Calculated properties

r²SCAN predicts that tetragonal VNi9Sb2 (P4/mmm, tetragonal) (remark: metallic, and in good metals electrons carry most of the heat) has a B/G of 2.41, a P-wave velocity V_P of 5.69 km s⁻¹, a transverse sound velocity of 2.94 km s⁻¹, an average sound velocity of 3.29 km s⁻¹, a Debye characteristic temperature of 427 K and a lower limit of lattice thermal conductivity of 1.2 W/mK.
r²SCAN+U gives monoclinic Ti2WO6 (C2/m, monoclinic) a B/G of 2.01, a P-wave velocity V_P of 7.76 km s⁻¹, a transverse sound velocity of 4.24 km s⁻¹, an average sound velocity of 4.73 km s⁻¹, a Debye characteristic temperature of 640 K and a lower limit of lattice thermal conductivity of 1.9 W/mK.
r²SCAN predicts that Ba8Al (I4/mmm) (remark: metallic, and in good metals electrons carry most of the heat) has a B/G of 1.65, a P-wave velocity V_P of 2.14 km s⁻¹, a transverse sound velocity of 1.24 km s⁻¹, an average sound velocity of 1.38 km s⁻¹, a Debye characteristic temperature of 106 K and a lower limit of lattice thermal conductivity of 0.17 W/mK.
r²SCAN gives rhombohedral CaLa3Al8 (R3m, rhombohedral) (remark: metallic, and in good metals electrons carry most of the heat) a B/G of 1.45, a P-wave velocity V_P of 5.54 km s⁻¹, a transverse sound velocity of 3.32 km s⁻¹, an average sound velocity of 3.67 km s⁻¹, a Debye characteristic temperature of 390 K and a lower limit of lattice thermal conductivity of 0.86 W/mK.
r²SCAN predicts that monoclinic CuSe3O9 (Cc, monoclinic) has a B/G of 1.15, a P-wave velocity V_P of 2.97 km s⁻¹, a transverse sound velocity of 1.88 km s⁻¹, an average sound velocity of 2.07 km s⁻¹, a Debye characteristic temperature of 247 K and a lower limit of lattice thermal conductivity of 0.60 W/mK.
r²SCAN predicts that CaBi2Al2O7 (R32) has a B/G of 2.40, a P-wave velocity V_P of 4.27 km s⁻¹, a transverse sound velocity of 2.21 km s⁻¹, an average sound velocity of 2.47 km s⁻¹, a Debye characteristic temperature of 295 K and a lower limit of lattice thermal conductivity of 0.77 W/mK.
r²SCAN gives monoclinic Pd5Ag2Au5 (C2/m, monoclinic) (remark: metallic, and in good metals electrons carry most of the heat) a B/G of 3.91, a P-wave velocity V_P of 3.78 km s⁻¹, a transverse sound velocity of 1.65 km s⁻¹, an average sound velocity of 1.86 km s⁻¹, a Debye characteristic temperature of 219 K and a lower limit of lattice thermal conductivity of 0.61 W/mK.
r²SCAN gives monoclinic RhAs2O6 (C2/m, monoclinic) a B/G of 2.05, a P-wave velocity V_P of 6.83 km s⁻¹, a transverse sound velocity of 3.72 km s⁻¹, an average sound velocity of 4.14 km s⁻¹, a Debye characteristic temperature of 567 K and a lower limit of lattice thermal conductivity of 1.7 W/mK.
r²SCAN gives orthorhombic SrCo2AsN (Cmcm, orthorhombic) (remark: metallic, and in good metals electrons carry most of the heat) a B/G of 1.47, a P-wave velocity V_P of 5.23 km s⁻¹, a transverse sound velocity of 3.13 km s⁻¹, an average sound velocity of 3.46 km s⁻¹, a Debye characteristic temperature of 420 K and a lower limit of lattice thermal conductivity of 1.1 W/mK.
r²SCAN gives cubic Sr2AlRuO6 (Fm-3m, cubic) a B/G of 1.61, a P-wave velocity V_P of 7.64 km s⁻¹, a transverse sound velocity of 4.45 km s⁻¹, an average sound velocity of 4.94 km s⁻¹, a Debye characteristic temperature of 653 K and a lower limit of lattice thermal conductivity of 1.8 W/mK.
r²SCAN gives orthorhombic La3AuSi3 (Imm2, orthorhombic) (remark: metallic, and in good metals electrons carry most of the heat) a B/G of 1.87, a P-wave velocity V_P of 4.44 km s⁻¹, a transverse sound velocity of 2.48 km s⁻¹, an average sound velocity of 2.76 km s⁻¹, a Debye characteristic temperature of 281 K and a lower limit of lattice thermal conductivity of 0.61 W/mK.
r²SCAN gives Ta2VMo6 (C2/m) (remark: metallic, and in good metals electrons carry most of the heat) a B/G of 2.45, a P-wave velocity V_P of 5.79 km s⁻¹, a transverse sound velocity of 2.97 km s⁻¹, an average sound velocity of 3.33 km s⁻¹, a Debye characteristic temperature of 395 K and a lower limit of lattice thermal conductivity of 1.0 W/mK.
r²SCAN gives orthorhombic ZnCrSnSe4 (Imma, orthorhombic) (remark: metallic, and in good metals electrons carry most of the heat) a B/G of 2.52, a P-wave velocity V_P of 4.19 km s⁻¹, a transverse sound velocity of 2.14 km s⁻¹, an average sound velocity of 2.39 km s⁻¹, a Debye characteristic temperature of 250 K and a lower limit of lattice thermal conductivity of 0.58 W/mK.
r²SCAN gives cubic Ca2RuH6 (Fm-3m, cubic) a B/G of 1.36, a P-wave velocity V_P of 6.01 km s⁻¹, a transverse sound velocity of 3.66 km s⁻¹, an average sound velocity of 4.04 km s⁻¹, a Debye characteristic temperature of 553 K and a lower limit of lattice thermal conductivity of 1.6 W/mK.
r²SCAN+rVV10 predicts that Ag5AsSe4 (P1) has a B/G of 3.26, a P-wave velocity V_P of 2.62 km s⁻¹, a transverse sound velocity of 1.22 km s⁻¹, an average sound velocity of 1.38 km s⁻¹, a Debye characteristic temperature of 146 K and a lower limit of lattice thermal conductivity of 0.36 W/mK.
r²SCAN+rVV10 predicts that rhombohedral As8Te3 (R-3m, rhombohedral) (remark: metallic, and in good metals electrons carry most of the heat) has a B/G of 1.52, a P-wave velocity V_P of 3.54 km s⁻¹, a transverse sound velocity of 2.09 km s⁻¹, an average sound velocity of 2.32 km s⁻¹, a Debye characteristic temperature of 238 K and a lower limit of lattice thermal conductivity of 0.51 W/mK.
r²SCAN+U gives cubic Ba2NiNbO6 (Fm-3m, cubic) (remark: metallic, and in good metals electrons carry most of the heat) a B/G of 2.00, a P-wave velocity V_P of 5.91 km s⁻¹, a transverse sound velocity of 3.23 km s⁻¹, an average sound velocity of 3.60 km s⁻¹, a Debye characteristic temperature of 456 K and a lower limit of lattice thermal conductivity of 1.2 W/mK.
r²SCAN predicts that triclinic Ca2V2O7 (P-1, triclinic) has a B/G of 1.81, a P-wave velocity V_P of 6.24 km s⁻¹, a transverse sound velocity of 3.52 km s⁻¹, an average sound velocity of 3.91 km s⁻¹, a Debye characteristic temperature of 493 K and a lower limit of lattice thermal conductivity of 1.3 W/mK.
r²SCAN gives tetragonal SrZnAsF (P4/nmm, tetragonal) a B/G of 1.75, a P-wave velocity V_P of 4.46 km s⁻¹, a transverse sound velocity of 2.54 km s⁻¹, an average sound velocity of 2.82 km s⁻¹, a Debye characteristic temperature of 314 K and a lower limit of lattice thermal conductivity of 0.74 W/mK.
r²SCAN gives Ba2MgF6 (I4/mmm) a B/G of 1.81, a P-wave velocity V_P of 4.77 km s⁻¹, a transverse sound velocity of 2.69 km s⁻¹, an average sound velocity of 3.00 km s⁻¹, a Debye characteristic temperature of 363 K and a lower limit of lattice thermal conductivity of 0.94 W/mK.
r²SCAN predicts that tetragonal Ti4Pd15Au (P4/mmm, tetragonal) (remark: metallic, and in good metals electrons carry most of the heat) has a B/G of 2.31, a P-wave velocity V_P of 5.19 km s⁻¹, a transverse sound velocity of 2.72 km s⁻¹, an average sound velocity of 3.04 km s⁻¹, a Debye characteristic temperature of 368 K and a lower limit of lattice thermal conductivity of 0.98 W/mK.
r²SCAN predicts that Ca3ZnON2 (P4/mmm) has a B/G of 1.70, a P-wave velocity V_P of 6.92 km s⁻¹, a transverse sound velocity of 3.97 km s⁻¹, an average sound velocity of 4.41 km s⁻¹, a Debye characteristic temperature of 530 K and a lower limit of lattice thermal conductivity of 1.3 W/mK.
r²SCAN gives triclinic Pb2VO2F5 (P-1, triclinic) a B/G of 3.09, a P-wave velocity V_P of 3.43 km s⁻¹, a transverse sound velocity of 1.63 km s⁻¹, an average sound velocity of 1.84 km s⁻¹, a Debye characteristic temperature of 224 K and a lower limit of lattice thermal conductivity of 0.63 W/mK.
r²SCAN gives Ti3GeCN (P-3m1) (remark: metallic, and in good metals electrons carry most of the heat) a B/G of 1.51, a P-wave velocity V_P of 8.13 km s⁻¹, a transverse sound velocity of 4.82 km s⁻¹, an average sound velocity of 5.34 km s⁻¹, a Debye characteristic temperature of 696 K and a lower limit of lattice thermal conductivity of 1.9 W/mK.
r²SCAN gives rhombohedral Ca2Pt3Ga (R-3m, rhombohedral) (remark: metallic, and in good metals electrons carry most of the heat) a B/G of 2.40, a P-wave velocity V_P of 4.23 km s⁻¹, a transverse sound velocity of 2.19 km s⁻¹, an average sound velocity of 2.45 km s⁻¹, a Debye characteristic temperature of 276 K and a lower limit of lattice thermal conductivity of 0.69 W/mK.
r²SCAN gives orthorhombic Ca2NiRhSn4 (Amm2, orthorhombic) (remark: metallic, and in good metals electrons carry most of the heat) a B/G of 1.90, a P-wave velocity V_P of 4.17 km s⁻¹, a transverse sound velocity of 2.32 km s⁻¹, an average sound velocity of 2.58 km s⁻¹, a Debye characteristic temperature of 275 K and a lower limit of lattice thermal conductivity of 0.63 W/mK.
r²SCAN predicts that tetragonal Sc2Ni4Pd2B (P4/mmm, tetragonal) (remark: metallic, and in good metals electrons carry most of the heat) has a B/G of 3.06, a P-wave velocity V_P of 5.58 km s⁻¹, a transverse sound velocity of 2.66 km s⁻¹, an average sound velocity of 2.99 km s⁻¹, a Debye characteristic temperature of 380 K and a lower limit of lattice thermal conductivity of 1.1 W/mK.
r²SCAN+rVV10 predicts that tetragonal Cs2GeBr2Cl4 (I4/mmm, tetragonal) has a B/G of 1.84, a P-wave velocity V_P of 2.62 km s⁻¹, a transverse sound velocity of 1.47 km s⁻¹, an average sound velocity of 1.64 km s⁻¹, a Debye characteristic temperature of 156 K and a lower limit of lattice thermal conductivity of 0.32 W/mK.
r²SCAN+rVV10 gives tetragonal Sc5Bi4 (I4/m, tetragonal) (remark: metallic, and in good metals electrons carry most of the heat) a B/G of 2.28, a P-wave velocity V_P of 3.18 km s⁻¹, a transverse sound velocity of 1.67 km s⁻¹, an average sound velocity of 1.87 km s⁻¹, a Debye characteristic temperature of 180 K and a lower limit of lattice thermal conductivity of 0.38 W/mK.
r²SCAN gives tetragonal ScMnCu4Ga2 (P4/mmm, tetragonal) (remark: metallic, and in good metals electrons carry most of the heat) a B/G of 2.59, a P-wave velocity V_P of 4.96 km s⁻¹, a transverse sound velocity of 2.50 km s⁻¹, an average sound velocity of 2.80 km s⁻¹, a Debye characteristic temperature of 349 K and a lower limit of lattice thermal conductivity of 0.97 W/mK.
r²SCAN gives Y3Rh2 (R-3) (remark: metallic, and in good metals electrons carry most of the heat) a B/G of 3.47, a P-wave velocity V_P of 4.07 km s⁻¹, a transverse sound velocity of 1.86 km s⁻¹, an average sound velocity of 2.09 km s⁻¹, a Debye characteristic temperature of 218 K and a lower limit of lattice thermal conductivity of 0.53 W/mK.
r²SCAN+rVV10 gives triclinic BaSb2F12 (P-1, triclinic) a B/G of 1.60, a P-wave velocity V_P of 3.23 km s⁻¹, a transverse sound velocity of 1.89 km s⁻¹, an average sound velocity of 2.09 km s⁻¹, a Debye characteristic temperature of 259 K and a lower limit of lattice thermal conductivity of 0.68 W/mK.